{"formula": "In4Al2AsBi5", "sg": "#156", "xc": "PET-MAD-S 1.6 (machine-learned potential)", "bulk modulus [GPa]": 41}
{"formula": "TiV2CN2", "sg": "#156", "xc": "PBEsol", "bulk modulus [GPa]": 305}
{"formula": "CaMgScIn", "sg": "#216", "xc": "SOGGA", "bulk modulus [GPa]": 48}
{"formula": "Cu4SiP", "sg": "#166", "xc": "PET-OMat-S (machine-learned potential)", "bulk modulus [GPa]": 114}
{"formula": "SrAuLiSi2", "sg": "I-4m2", "xc": "PBEsol", "bulk modulus [GPa]": 74}
{"formula": "PNSe", "sg": "#145", "xc": "SevenNet-l3i5 (machine-learned potential)", "bulk modulus [GPa]": 36}
{"formula": "HfTiSn2C4", "sg": "#156", "xc": "PET-MAD-S 1.6+D3(BJ) (machine-learned potential)", "bulk modulus [GPa]": 152}
{"formula": "HfTi2In", "sg": "Pmmm", "xc": "PET-MAD-S 1.6 (machine-learned potential)", "bulk modulus [GPa]": 95}
{"formula": "Ca5NbO6", "sg": "#12", "xc": "SevenNet-l3i5 (machine-learned potential)", "bulk modulus [GPa]": 118}
{"formula": "Pd6CuAu2Zn3", "sg": "#65", "xc": "r2SCAN", "bulk modulus [GPa]": 163}
{"formula": "CsRbK2OI2", "sg": "I4mm", "xc": "SevenNet-l3i5 (machine-learned potential)", "bulk modulus [GPa]": 12}
{"formula": "Cs2RbTlF4", "sg": "#10", "xc": "PET-MAD-S 1.6+D3(BJ) (machine-learned potential)", "bulk modulus [GPa]": 30}
{"formula": "KLiTa2O6", "sg": "#225", "xc": "optPBE-vdW", "bulk modulus [GPa]": 193}
{"formula": "In5GaSb6", "sg": "#115", "xc": "PBEsol", "bulk modulus [GPa]": 44}
{"formula": "Ta2V2CN", "sg": "#6", "xc": "PET-OMAD-S (machine-learned potential)", "bulk modulus [GPa]": 237}
{"formula": "SrLaZnNbO6", "sg": "#1", "xc": "SevenNet-0 (machine-learned potential)", "bulk modulus [GPa]": 130}